formula & space group & case & functional & remark & result \\
\hline
amorphous SiN:H containing 20 at.% hydrogen (modeled as Si44N62H26) & - & reaction Si-H + H2O → Si-OH + H2 of one molecule with one Si-H bond, at one 1.49 Å bond picked for a low transition state, with the attacked Si bonded to 1 H and 3 N, and the leaving H to 1 Si & rev-vdW-DF2 on r2SCAN+rVV10 geometries & the same calculation in r2SCAN+rVV10 missed its lab check on reaction energies; the glass is a bond-switching model & reaction energy ΔE (from the isolated molecule and bare glass, byproduct released as gas, negative if favorable) -1.30 eV \\
gaseous WH2Cl4 & - & name: tetrachlorodihydridotungsten & ωB97X-D3(BJ) & - & zero-point energy 0.605 eV; harmonic wavenumber of the lowest-frequency vibration 85 1/cm; largest harmonic wavenumber 2192 1/cm \\
wurtzite GaN & - & molybdenum dopant on a gallium site & r2SCAN with HSE06 band edges & less sure for a partly filled d or f shell; the host's gap may be too narrow & transition level ε(2+/+) measured from the VBM 1.40 eV; transition level ε(2+/+) measured down from the CBM 1.81 eV \\
a shorted capacitor of polar (Pca21) Hf0.5Zr0.5O2 (001) between CoAl(110) electrodes & - & 8 cation planes thick, ordered alloy, CsCl-type CoAl strained to fit the film, abrupt single-domain model, polarization counted from cubic fluorite, planes counted from the interface that the polarization points away from & r2SCAN+rVV10 & not checked against measurements; the electrode is strained by up to 6.9% & mean Bader charge per cation in cation plane 7 2.67 e; mean Bader charge per cation in cation plane 8 2.37 e \\
Cu & Fm-3m & free-standing 3.03 nm thick (110) film, 24 atomic layers, 300 K, current along [1-10], by projection on atomic spheres & r2SCAN & - & G_layer/G_total (ballistic, layer 1 from the top) 4.0 %; G_layer/G_total (ballistic, layer 2 from the top) 4.2 %; G_layer/G_total (ballistic, layer 3 from the top) 4.1 %; G_layer/G_total (ballistic, layer 4 from the top) 4.0 %; G_layer/G_total (ballistic, layer 5 from the top) 4.4 %; G_layer/G_total (ballistic, layer 6 from the top) 4.1 % \\
one N2 molecule on free-standing monolayer h-BN with a ten-atom hole (two fused rings) whose 8 rim atoms each carry one H & - & the relaxed defect's two sides differ, and one is called the upper & rev-vdW-DF2 on r2SCAN+rVV10 geometries & r2SCAN+rVV10 missed its lab check on the few such cases measured & adsorption energy (in its physisorption well on the upper side, negative if bound) -0.110 eV; adsorption energy (in its physisorption well on the way out below, negative if bound) -0.130 eV \\
β-Si3N4(0001) bearing 6.0 NH2 groups and 6.0 NH groups per nm² & - & reaction N-H* + SiMe3(NC4H8) → N-SiMe3* + pyrrolidine (first ligand exchange), 1.50 nm² cell & rev-vdW-DF2//r2SCAN+rVV10 & r2SCAN+rVV10 missed its lab check on barriers & activation energy from the adsorbed state 1.59 eV; transition-state energy relative to the separated reactants 1.03 eV; reverse activation energy from the adsorbed products 1.63 eV; overall reaction barrier, maximum energy rise from any state to a subsequent state, including product desorption 1.59 eV \\
gas-phase reaction Si2H6 → SiH4 + SiH2 & - & - & r2SCAN+rVV10//PBE0-D3(BJ) & the same calculation in ωB97M-V missed its lab check & enthalpy change for the reaction at 298 K 248.4 kJ mol⁻¹ \\
reaction TiCp(NH)* → Ti(NH)* + (Cp)* on N/Ti-terminated TiN(100) & - & - & harmonic transition-state theory on optB88-vdW//rev-vdW-DF2 & the same calculation in rev-vdW-DF2 missed its lab check on barriers & 200 °C forward rate constant, log10(k/s⁻¹) -7.1; 300 °C forward rate constant, log10(k/s⁻¹) -3.5; 400 °C forward rate constant, log10(k/s⁻¹) -0.9; log10 of the backward rate constant in site⁻¹ s⁻¹ at 300 °C and unit coverages 11.2 \\
the reaction CH3CH2CH2CH3* → CH3CH2CH2CH2* + H* on Rh(111) & - & - & rev-vdW-DF2 & this method missed its lab check & barrier height from the adsorbed reactant to the transition state 0.63 eV; transition-state energy referenced to the vapour-phase reactant 0.07 eV \\
clean Ru(0001) surface & - & tricarbonyl(trimethylenemethane)ruthenium adsorbed on a full inhibitor layer of 1,2,4-triazole (bound by triazole → C2H3N3*; 3.8 per nm²), less one molecule per cell,, 1.57 nm² cell & r2SCAN+rVV10 & not checked against measurements; it binds more strongly between the inhibitors & non-dissociative adsorption energy (negative if bound) -0.86 eV \\
monoclinic HfO2(010) between Pt(111) electrodes & - & Hf atom (bonded to 7 O at 2.05 to 2.22 Å; 5.3 Å into the monoclinic HfO2(010) from the electrode's outer plane) in a stack & r2SCAN ΔSCF & atoms' shifts narrowly missed their lab check; one small model of the interface; the shift's zero is unsure by a few tenths of an eV; the frozen core made Hf's shifts 21% too large in test molecules & core-level shift (CLS) of Hf 4f from its mean binding energy in (010)-oriented monoclinic HfO2 between 3 and 5.5 Å from the metal -0.17 eV \\
H atom loss from gaseous TaO2H to form TaO2 & - & - & ωB97M-V//ωB97X-D3(BJ) & not checked against measurements & BDE(0 K) 3.09 eV \\
α-cristobalite SiO2(101) slab terminated by 4.9 single Si–OH groups per nm² of surface & - & etch step (*O)2GeF2 + H2O(g) → (*O)GeF2(OH) + *OH (H2O breaking the Ge-O back bond; once the site has reacted with 1 HF; Ge in place of the reacting Si atom), 1.63 nm² cell & HSE06-D3(BJ)//r2SCAN+rVV10 with a CCSD(T) cluster correction & not checked against measurements & adsorption energy E_ads before reaction (negative = exothermic) -0.36 eV; E(product) − E(separated reactants) 0.09 eV \\
gaseous TaO2I & - & name: iododioxotantalum & ωB97X-D3(BJ) & - & r(Ta-O) (center to ligand) 1.721 Å; Ta-I internuclear distance 2.643 Å; I–Ta–O valence angle 113 °; angle between two Ta–O bonds 108 ° \\
perovskite SrTiO3 with 3 Ba for Sr in 4 formula units & - & lowest arrangement found, (001) film at -1% biaxial strain, space group Pm, pseudocubic axes a ≤ b, single domain at 0 K and fixed strain & r2SCAN+rVV10 with PBEsol's Born charges and ε∞ & this method missed its lab check; functionals give different space groups; for one orientation of the dopants; the cell is polar, so this may be a frozen ferroelectric's response; omits the quantum motion that keeps real SrTiO3 non-polar & smallest principal value of the zero-frequency dielectric tensor 30.9; middle eigenvalue of the static dielectric tensor 258; largest eigenvalue of the static dielectric tensor 383 \\
Ge-doped InAs (F-43m, 2.8×10²⁰ cm⁻³, 1.56% of As sites substituted) & - & periodic array of neutral dopants, at the undoped r2SCAN+rVV10 lattice, no spin-orbit coupling & LAK on r2SCAN geometries & not checked against measurements & doping-induced shift of the lowest VBM-derived level -0.304 eV; share of the valence-band-edge spectral weight in the lowest split level 11 %; energy shift upon doping of the second-lowest component of the split valence band maximum 0.084 eV; spectral weight of the second-lowest sublevel of the split valence band edge 88 % \\
InGaZnO4 & P2/m, #10 & zinc–hydrogen defect pair (Zn_{Ga}–H_{i}), with its cations ordered, net spin 1 μB at charge +1 and 0 μB at charge 0 & HISS & this method missed its lab check & transition level ε(+/0) measured from the VBM 0.64 eV; transition level ε(+/0) measured down from the CBM 3.40 eV \\
CuAu-I ordered InGaAs2 & P-4m2, #115 & lanthanum interstitial, an ordered alloy, in the lowest form on its migration path & HSE06 & a rival form or path lies close; not checked against measurements & min eig(Pij), elastic dipole tensor, q = +3, EF − E_VBM = 0 (positive for expansion) 12.6 eV; intermediate principal value of the elastic dipole tensor (positive = expansive) for charge state +3, Fermi level at the VBM 19.5 eV; largest elastic dipole eigenvalue at charge +3, Fermi energy at the valence-band maximum (positive if the lattice expands) 22.1 eV \\
oxygen-deficient HfO2 in the antipolar Pbca phase, with 1.56% of oxygen sites empty and no charge compensation & - & clamped to the polar phase's (111) plane at 0% biaxial strain, in its own lowest orientation, Hf32O63 cell & PBEsol & not checked against measurements & shortest pseudocubic lattice parameter 5.000 Å; middle pseudocubic lattice parameter 5.036 Å; longest cell edge in the pseudocubic setting 5.221 Å \\
monoclinic Ga2O3 & - & oxygen–oxygen defect pair (O_{i}–O_{i}), charge +2, on the O site with 3 Ga at 1.84 to 1.94 Å, atom: Ga with 4 O at 1.79 to 2.08 Å, 2.6 Å from the defect & r2SCAN & - & net Bader charge on Ga in the ground state 1.90 e; Δq_Bader(Ga) relative to the pristine bulk -0.01 e \\
In-Ga-Zn oxide (amorphous, 1:3:2 metal atomic ratio) & - & Zn atom (bonded to 4 O at 1.92 to 2.06 Å), defect-free, quenched sample 4 & r2SCAN with semicore states & such values missed their lab check; a learned potential made the glass & C_Q(⁶⁷Zn) 11.4 MHz \\
bare Si(100), with buckled dimers (p(2×2)) & - & reaction GeCl4 → GeCl3* + Cl*, 1.18 nm² cell, gas at 10 Pa & transition-state theory on optB88-vdW//r2SCAN+rVV10 & r2SCAN+rVV10 missed its lab check on sticking probabilities; a lower path may exist; a lower, reacted state exists & activation energy for reaction out of the adsorbed state from the Arrhenius equation at 250 °C 0.10 eV; log10 of the rate constant from the adsorbed state in s⁻¹ at 250 °C 11.3; base-10 logarithm of the reverse rate coefficient in s⁻¹ at 250 °C -14.2; log10 γ (γ = reaction probability per collision) at 250 °C -0.2 \\
O + Bi system (two neutral atoms in free space) & - & lowest electronic state found, positive if the Bi end is positive & scalar-relativistic r2SCAN & - & dipole moment at a separation of 1.8 Å 3.36 D \\